Computed values

compound; symmetry; case; method; remark; result
AlAs; F-43m; O on As's site at the As core of the 90° Shockley partial, Burgers vector 1/6⟨112⟩, line along ⟨110⟩, glide plane (111), core structure: glide set, with the double-period reconstruction, one defect per 16.1 Å of line; DFT-r2SCAN; "this method missed its lab check in Si; includes the potential of a charged line, which depends on the cell"; "dislocation binding energy for a Fermi level 0.78 eV above the valence band maximum, positive if attractive 2.43 eV; dislocation binding energy for a Fermi level 1.18 eV above the valence band maximum, positive if attractive 3.44 eV"
Si; No. 227; Na interstitial at the 90° Shockley partial dislocation, Burgers vector 1/6⟨112⟩, line along ⟨110⟩, glide plane (111), core structure: glide set, with the double-period reconstruction, one defect per 15.4 Å of line; HSE06 on r2SCAN geometries; the same calculation in r2SCAN missed its lab check; "dislocation binding energy for a Fermi level 0.09 eV above the valence band maximum, positive if attractive 1.31 eV; dislocation binding energy for a Fermi level 0.97 eV above the valence band maximum, positive if attractive 1.31 eV"